Computed values

| Crystal | Symmetry | System | Theory | Remark | Result | experiment |
|---|---|---|---|---|---|---|
| Ag2Al(010) slab | Cm, monoclinic | 5.8 Å film | HISS | - | calculated energy band gap 0.00 eV | - |
| yttrium monoaluminate(010) slab | Pmc2_1, orthorhombic | 11.3 Å film | HSE06 | - | calculated energy band gap 5.15 eV | - |
| Fe7Ni2 | P-3m1, trigonal | silver on the nickel site (Ag_Ni), 1 in 8 | PBEsol | - | N(E) within ~0.4 eV of EF 1.090 states/eV per atom; spin polarization near the Fermi level -44.57 %; total magnetization of the cell 76.59 μB; highest spin moment of any atom 2.694 μB | - |
| In4Ga12AsSe15 | P1 | - | HSE06+D3(BJ) | - | calculated largest Eg near the Fermi energy 1.010 eV; calculated energy gap between occupied and unoccupied states 0.000 eV | - |
| BaSr3O4 | Cmmm, orthorhombic | - | HSE06 | - | calculated largest Eg near the Fermi energy 4.164 eV; calculated energy gap between occupied and unoccupied states 4.164 eV | - |
| beta-KP2BiSe6 | - | tin on the bismuth site (Sn_Bi), 1 in 4 | LDA | doubtful: it includes the strain energy of another functional's geometry | substitutional energy 0.49 eV | - |
| HfS | I41md | (110) surface, 3.6 Å film | LDA | doubtful: it includes the strain energy of another functional's geometry | surface energy per unit area 2.06 J/m² | - |
| V4MoSn | Amm2, orthorhombic | - | PBEsol | - | N(E) within ~0.4 eV of EF 0.937 states/eV per atom; enthalpy of mixing ΔH_mix from the Cmmm end members Mo5Sn and V5Sn -55.48 meV atom⁻¹ | - |
| silicon(IV) oxide | P2_12_12_1, orthorhombic | - | evGW0@r2SCAN | - | calculated largest Eg near the Fermi energy 9.214 eV; calculated energy gap between occupied and unoccupied states 9.214 eV | SiO2 (amorphous, fused silica): band gap 9.0 eV (298 K) |
| Au8AgIn2 | Immm | (001) surface, 5.9 Å film | PBEsol | doubtful | N(E) within ~0.2 eV of EF 0.291 states/eV per atom | - |
| KNa2Sb | Fm-3m | (110) surface, 10.9 Å film | HISS | - | ionisation energy 3.46 eV | - |
| CdHg2Te3 | I-4m2 | (100) surface, 9.2 Å film | LDA | doubtful: it includes the strain energy of another functional's geometry | surface energy per unit area 0.29 J/m² | - |